Within r²SCAN ΔSCF on r²SCAN+rVV10 geometries, a surface Hf atom (bonded to 6 O, and to F of the adsorbate; 3.1 Å below the adsorbate-free surface's top heavy atom) beside intact adsorbed WF6 on OH-terminated amorphous HfO2 (6.7 OH nm⁻²) (coverage 0.84 per nm²) (remark: its lab check passed, but had no case like this; one small patch, and a learned potential made the glass; partly dissociated, with a bond stretched by over 18%; its calibration, in a metal, may not carry over; a bond of the surface opens; less sure for a transition metal in a compound) is found to have a core-level Hf 4f7/2 binding energy (from the vacuum level of the adsorbate-free surface, calibrated to one measured line) of 21.26 eV.

Within HSE06 ΔSCF on r²SCAN+rVV10 geometries, a Hf atom (in C3H9HfO3; bonded to 3 O, and to 2 O of the surface) of the adsorbed product of the step O-H* + Hf(OMe)4 → O-Hf(OMe)3* + MeOH on (101) surface of α-cristobalite SiO2 with a single-silanol density of 4.9 nm⁻² (coverage 0.61 per nm²) (remark: its lab check passed, but had no case like this; its calibration, in a metal, may not carry over; the product may have lower forms; less sure for a transition metal in a compound) is found to have a core-level Hf 4f7/2 binding energy (from the vacuum level of the adsorbate-free surface, calibrated to one measured line) of 22.27 eV.

A Hf atom (in Cl2HHfO; bonded to O and 2 Cl, and to 3 O of the surface) of the adsorbed product of the step O-HfCl3* + H2O → O-HfCl2(OH)* + HCl (earlier: HfCl4 binds at O-H and loses Cl as HCl) on hydroxylated monoclinic ZrO2 (-111) facet with 4.5 μ-OH groups per nm² (coverage 0.75 per nm²) was studied in PBEsol ΔSCF on r²SCAN+rVV10 geometries (remark: its lab check passed, but had no case like this; its calibration, in a metal, may not carry over; the product may have lower forms; less sure for a transition metal in a compound), where its core-level Hf 4f7/2 binding energy (from the vacuum level of the adsorbate-free surface, calibrated to one measured line) equals 20.67 eV.

A Hf atom (bonded to 4 F, and to O of the surface) of intact adsorbed HfF4 on Ru(0001) with a quarter monolayer of atomic oxygen adsorbed at hcp hollows in a (2×2) arrangement (coverage 0.99 per nm²) was studied in RPBE ΔSCF on r²SCAN+rVV10 geometries (remark: its lab check passed, but had no case like this; its calibration, in a metal, may not carry over; less sure for a transition metal in a compound), where its core-level Hf 4f7/2 binding energy (from the Fermi level, calibrated to one measured line) equals 16.32 eV.

Within HSE06 ΔSCF on r²SCAN+rVV10 geometries, a Hf atom (in C6H18HfN3; bonded to 3 N, and to Ge of the surface) of the adsorbed product of the step Ge-H* + Hf(NMe2)4 → Ge-Hf(NMe2)3* + HNMe2 on Ge(100)-(2×1):H with H–Ge–Ge–H dimers (coverage 0.78 per nm²) (remark: its lab check passed, but had no case like this; its calibration, in a metal, may not carry over; the product may have lower forms; less sure, as electrons probably drifted into a level that the hole pulls down; less sure for a transition metal in a compound) is found to have a core-level Hf 4f7/2 binding energy (from the vacuum level of the adsorbate-free surface, calibrated to one measured line) of 19.97 eV.

Within PBEsol ΔSCF on r²SCAN+rVV10 geometries, a Hf atom (bonded to 4 O, and to 3 O of the surface) of intact adsorbed Hf(OMe)4 on hydroxylated α-Al2O3(0001) termination with 15.3 μ-OH/nm² (coverage 0.73 per nm²) (remark: its lab check passed, but had no case like this; its calibration, in a metal, may not carry over; less sure for a transition metal in a compound) is found to have a core-level Hf 4f7/2 binding energy (from the vacuum level of the adsorbate-free surface, calibrated to one measured line) of 19.79 eV.

Within r²SCAN ΔSCF on r²SCAN+rVV10 geometries, a Hf atom (bonded to 3 N and 5 C) of intact adsorbed HfCp(NMe2)3 on adsorbate-free CoSi2(111) cut to expose an intact Si-Co-Si sandwich layer (coverage 0.91 per nm²) (remark: its lab check passed, but had no case like this; its calibration, in a metal, may not carry over; less sure for a transition metal in a compound) is found to have a core-level Hf 4f7/2 binding energy (from the Fermi level, calibrated to one measured line) of 16.56 eV.

Within r²SCAN ΔSCF on r²SCAN+rVV10 geometries, a Hf atom (bonded to 4 I, and to O and 2 Ir of the surface) of intact adsorbed HfI4 on O-covered Ir(111) (0.25 ML, fcc sites, 2×2) (coverage 0.98 per nm²) (remark: its lab check passed, but had no case like this; partly dissociated, with a bond stretched by over 18%; its calibration, in a metal, may not carry over; at best metastable, as a reacted form is lower; a bond of the surface opens; less sure for a transition metal in a compound) is found to have a core-level Hf 4f7/2 binding energy (from the Fermi level, calibrated to one measured line) of 15.12 eV.

Within r²SCAN ΔSCF on r²SCAN+rVV10 geometries, a Hf atom (bonded to 4 O, and to N of the surface) of intact adsorbed Hf(OMe)4 on pristine TiN (100) facet (coverage 0.86 per nm²) (remark: its lab check passed, but had no case like this; its calibration, in a metal, may not carry over; less sure for a transition metal in a compound) is found to have a core-level Hf 4f7/2 binding energy (from the Fermi level, calibrated to one measured line) of 15.98 eV.

A Hf atom (in Cl3Hf; bonded to 3 Cl, and to 2 O of the surface) of the adsorbed product of the step O-H* + HfCl4 → O-HfCl3* + HCl on (111) facet of In2O3 in the bixbyite structure, hydroxylated to 3.4 bridging OH per nm² (coverage 0.56 per nm²) was studied in HSE06 ΔSCF on r²SCAN+rVV10 geometries (remark: its lab check passed, but had no case like this; its calibration, in a metal, may not carry over; the product may have lower forms; less sure for a transition metal in a compound), where its core-level Hf 4f7/2 binding energy (from the vacuum level of the adsorbate-free surface, calibrated to one measured line) equals 21.23 eV.

A Hf atom (in C6H18HfN3; bonded to 3 N, and to 2 O of the surface) of the adsorbed product of the step Hf(NMe2)4 → Hf(NMe2)3* + NMe2* on clean h-La2O3(0001) surface (coverage 0.83 per nm²) was studied in r²SCAN ΔSCF on r²SCAN+rVV10 geometries (remark: its lab check passed, but had no case like this; its calibration, in a metal, may not carry over; the product may have lower forms; a little less sure, as it converged slowly; less sure for a transition metal in a compound), where its core-level Hf 4f7/2 binding energy (from the vacuum level of the adsorbate-free surface, calibrated to one measured line) equals 19.25 eV.

A Hf atom (bonded to 4 O, and to 2 N of the surface) of intact adsorbed Hf(OMe)4 on amorphous Si3N4 (NH2: 4.3 nm⁻², NH: 4.3 nm⁻²) (coverage 0.86 per nm²) was studied in r²SCAN ΔSCF on r²SCAN+rVV10 geometries (remark: its lab check passed, but had no case like this; one small patch, and a learned potential made the glass; the surface is metastable, as it has a lower form; its calibration, in a metal, may not carry over; less sure for a transition metal in a compound), where its core-level Hf 4f7/2 binding energy (from the vacuum level of the adsorbate-free surface, calibrated to one measured line) equals 20.38 eV.